crystal & case & method & remark & energy of dissociation at 0 K [eV] \\
\hline
gas-phase dissociation SiF3(OiPr)⁺ → SiF3⁺ + OiPr & - & ωB97M-V//ωB97X-D3(BJ) & not checked against measurements & 4.10 \\
CrCl$_3$⁺ formation from gaseous CrCl$_4$⁺ by neutral loss of Cl & - & ωB97M-V//ωB97X-D3(BJ) & not checked against measurements; unsure, as CCSD(T) disagrees & 2.12 \\
gas-phase dissociation LaCl3(NHMe2)⁺ (in loosely held pieces) → LaCl3 + HNMe2⁺ & - & ωB97M-V//ωB97X-D3(BJ) & not checked against measurements & 0.78 \\
gas-phase dissociation MoCl(OMe)⁺ → MoCl⁺ + OCH3 & - & ωB97M-V//ωB97X-D3(BJ) & not checked against measurements & 4.05 \\
gas-phase dissociation InMe2(OtBu)⁺ → InMe2⁺ + OtBu & - & ωB97M-V//ωB97X-D3(BJ) & not checked against measurements & 1.25 \\
gas-phase dissociation ZrCl(OMe)2⁻ → Zr(OMe)2⁻ + Cl & - & ωB97M-V//ωB97X-D3(BJ) & not checked against measurements & 5.37 \\
gas-phase dissociation ZnEt2⁺ → ZnEt + C2H5⁺ & - & ωB97M-V//ωB97X-D3(BJ) & not checked against measurements & 2.61 \\
unimolecular gas-phase decomposition of the rearranged AsOI$_2$ monocation to AsOI + I⁺ & - & ωB97M-V//ωB97X-D3(BJ) & not checked against measurements & 2.47 \\
gas-phase fragmentation of (CH$_2$SiH$_3$)$_2$⁺ to H⁺ and neutral SiH$_3$CH$_2$CH$_2$SiH$_2$ & parent molecule: 1,4-disilabutane & ωB97M-V//ωB97X-D3(BJ) & not checked against measurements & 8.30 \\
gas-phase dissociation SiF2(OtBu)⁺ → SiF(OtBu) + F⁺ & - & ωB97M-V//ωB97X-D3(BJ) & not checked against measurements & 14.43 \\
SnH$_3$(NH$_2$)⁻(g) → SnH$_2$(NH$_2$)(g) + H⁻(g) & - & ωB97M-V//ωB97X-D3(BJ) & not checked against measurements; the ion is at best metastable & 1.98 \\
gas-phase dissociation YCl3(NHMe2)⁻ → YCl2(NHMe2) + Cl⁻ & - & ωB97M-V//ωB97X-D3(BJ) & not checked against measurements & 2.58 \\